amorphous 1:1:4 indium-gallium-zinc oxide, O atom (bonded to 1 In and 3 Zn; 3.45 Å from the defect) at interstitial H (charge -1; as a hydroxyl; nearest metals Zn at 2.5 Å, Zn at 2.5 Å, Zn at 2.5 Å, Zn at 2.6 Å and Zn at 3.1 Å) / r²SCAN (remark: not checked against measurements; a learned potential made the glass; metals trap two of the electrons, and in HSE06 such forms are almost never as stable as charge +1; without the cell's charged background, about 0.2 eV higher per unit of positive charge; with the core hole its sign may differ) / initial-state oxygen 1s core-electron binding energy minus its mean value in the film without defects 0.09 eV / initial-state O 1s core-level binding energy shift relative to the same atom in the defect-free structure 0.32 eV
amorphous 2:1:1 indium-gallium-zinc oxide, O atom (bonded to 1 In, 1 Ga and 1 Zn; 2.72 Å from the defect) at an O vacancy (charge +2; the missing O was bonded to 3 In and 1 Zn; nearest metals In at 2.1 Å, In at 2.4 Å, Zn at 2.5 Å, In at 2.8 Å and Zn at 3.1 Å) / r²SCAN (remark: not checked against measurements; a learned potential made the glass; includes a lasting rearrangement of the glass; without the cell's charged background, about 0.2 eV higher per unit of positive charge; with the core hole its sign may differ) / initial-state oxygen 1s core-electron binding energy minus its mean value in the film without defects -0.14 eV / initial-state O 1s core-level binding energy shift relative to the same atom in the defect-free structure 0.02 eV
amorphous 2:1:2 indium-gallium-zinc oxide, O atom (bonded to 2 In and 2 Ga; 3.18 Å from the defect) at interstitial H (charge -1; as a hydroxyl; nearest metals Zn at 2.4 Å, Ga at 2.5 Å, Ga at 2.6 Å, In at 2.8 Å and Ga at 2.8 Å) / r²SCAN (remark: not checked against measurements; a learned potential made the glass; the structure isn't a minimum in HSE06; it may ionize in a larger cell; metals trap two of the electrons, and in HSE06 such forms are almost never as stable as charge +1; includes a lasting rearrangement of the glass; without the cell's charged background, about 0.2 eV higher per unit of positive charge; with the core hole its sign may differ) / initial-state oxygen 1s core-electron binding energy minus its mean value in the film without defects -0.30 eV / initial-state O 1s core-level binding energy shift relative to the same atom in the defect-free structure 0.18 eV
amorphous 3:1:1 indium-gallium-zinc oxide, O atom (bonded to 4 In; 2.85 Å from the defect) at an O vacancy (charge 0; the missing O was bonded to 3 In; nearest metals In at 1.7 Å, In at 1.8 Å, In at 2.2 Å, In at 3.2 Å and Ga at 3.6 Å) / r²SCAN (remark: not checked against measurements; a learned potential made the glass; with the core hole its sign may differ) / initial-state oxygen 1s core-electron binding energy minus its mean value in the film without defects -0.06 eV / initial-state O 1s core-level binding energy shift relative to the same atom in the defect-free structure 0.15 eV
amorphous In-Ga-Zn oxide (In:Ga:Zn = 3:1:2), O atom (bonded to 3 In and 1 Zn; 3.02 Å from the defect) at an O vacancy holding two H (charge 0; as two H on metals; the missing O was bonded to 2 In and 1 Ga; nearest metals In at 1.8 Å, Ga at 2.1 Å, In at 2.4 Å, Ga at 3.1 Å and Zn at 3.4 Å) / r²SCAN (remark: not checked against measurements; a learned potential made the glass; includes a lasting rearrangement of the glass; with the core hole its sign may differ) / initial-state oxygen 1s core-electron binding energy minus its mean value in the film without defects 0.40 eV / initial-state O 1s core-level binding energy shift relative to the same atom in the defect-free structure 0.11 eV
amorphous In-Zn oxide (In:Zn = 1:1), O atom (bonded to 3 In and 1 Zn; 2.92 Å from the defect) at an O vacancy holding one H (charge -1; as H on metal; the missing O was bonded to 3 In and 1 Zn; nearest metals In at 1.7 Å, In at 2.3 Å, In at 2.5 Å, In at 2.5 Å and Zn at 3.5 Å) / r²SCAN (remark: not checked against measurements; a learned potential made the glass; it may ionize in a larger cell; metals trap two of the electrons, and in HSE06 such forms are almost never as stable as charge +1; without the cell's charged background, about 0.2 eV higher per unit of positive charge; with the core hole its sign may differ) / initial-state oxygen 1s core-electron binding energy minus its mean value in the film without defects -0.07 eV / initial-state O 1s core-level binding energy shift relative to the same atom in the defect-free structure -0.06 eV
amorphous InGaZnO4 generated with a cooling rate of 3 K/ps, O atom (bonded to 1 Ga and 2 Zn; 3.75 Å from the defect) at interstitial H (charge +1; as a hydroxyl; nearest metals Ga at 2.5 Å, Ga at 2.6 Å, In at 2.6 Å, In at 2.7 Å and In at 2.7 Å) / r²SCAN (remark: not checked against measurements; a learned potential made the glass; without the cell's charged background, about 0.2 eV higher per unit of positive charge; with the core hole its sign may differ) / initial-state oxygen 1s core-electron binding energy minus its mean value in the film without defects -0.22 eV / initial-state O 1s core-level binding energy shift relative to the same atom in the defect-free structure 0.06 eV
a-InZnO (In:Zn = 1:2), O atom (bonded to 2 In and 2 Zn; 3.51 Å from the defect) at an O vacancy holding one H (charge +1; as H on metal; the missing O was bonded to 2 In and 2 Zn; nearest metals Zn at 2.0 Å, Zn at 2.1 Å, In at 2.1 Å, In at 2.4 Å and Zn at 3.4 Å) / r²SCAN (remark: not checked against measurements; a learned potential made the glass; without the cell's charged background, about 0.2 eV higher per unit of positive charge; with the core hole its sign may differ) / initial-state oxygen 1s core-electron binding energy minus its mean value in the film without defects -0.12 eV / initial-state O 1s core-level binding energy shift relative to the same atom in the defect-free structure 0.18 eV
amorphous In-Zn oxide (In:Zn = 1:5), O atom (bonded to 1 In and 3 Zn; 3.99 Å from the defect) at interstitial H (charge -1; as a hydroxyl; nearest metals Zn at 2.4 Å, Zn at 2.5 Å, Zn at 2.5 Å, Zn at 2.6 Å and Zn at 2.7 Å) / r²SCAN (remark: not checked against measurements; a learned potential made the glass; metals trap two of the electrons, and in HSE06 such forms are almost never as stable as charge +1; includes a lasting rearrangement of the glass; without the cell's charged background, about 0.2 eV higher per unit of positive charge; with the core hole its sign may differ) / initial-state oxygen 1s core-electron binding energy minus its mean value in the film without defects 0.13 eV / initial-state O 1s core-level binding energy shift relative to the same atom in the defect-free structure 0.41 eV
amorphous 1:3:6 indium-gallium-zinc oxide, O atom (bonded to 1 Ga and 2 Zn; 2.81 Å from the defect) at interstitial H (charge -1; as H on metal; nearest metals Ga at 1.7 Å, Zn at 1.8 Å, Ga at 2.2 Å, Ga at 2.6 Å and In at 3.5 Å) / r²SCAN (remark: not checked against measurements; a learned potential made the glass; usually not the lowest form at this charge; without the cell's charged background, about 0.2 eV higher per unit of positive charge; with the core hole its sign may differ) / initial-state oxygen 1s core-electron binding energy minus its mean value in the film without defects -0.35 eV / initial-state O 1s core-level binding energy shift relative to the same atom in the defect-free structure -0.27 eV
amorphous In-Zn oxide (In:Zn = 5:1), O atom (bonded to 4 In; 3.10 Å from the defect) at an O vacancy holding two H (charge +2; as one H on metal and a hydroxyl; the missing O was bonded to 4 In and 1 Zn; nearest metals Zn at 2.0 Å, In at 2.3 Å, In at 2.6 Å, In at 2.7 Å and In at 2.8 Å) / r²SCAN (remark: not checked against measurements; a learned potential made the glass; without the cell's charged background, about 0.2 eV higher per unit of positive charge; with the core hole its sign may differ) / initial-state oxygen 1s core-electron binding energy minus its mean value in the film without defects 0.07 eV / initial-state O 1s core-level binding energy shift relative to the same atom in the defect-free structure 0.06 eV
amorphous 1:4:1 indium-gallium-zinc oxide, O atom (bonded to 3 Ga; to 3 Ga and 1 Zn without the defect; 3.98 Å from the defect) at an O vacancy holding one H (charge -1; as H on metal; the missing O was bonded to 3 Ga; nearest metals Ga at 1.8 Å, Ga at 2.0 Å, Ga at 2.3 Å, In at 2.8 Å and Ga at 2.9 Å) / r²SCAN (remark: not checked against measurements; a learned potential made the glass; metals trap two of the electrons, and in HSE06 such forms are almost never as stable as charge +1; includes a lasting rearrangement of the glass; without the cell's charged background, about 0.2 eV higher per unit of positive charge; with the core hole its sign may differ) / initial-state oxygen 1s core-electron binding energy minus its mean value in the film without defects 0.36 eV / initial-state O 1s core-level binding energy shift relative to the same atom in the defect-free structure -0.38 eV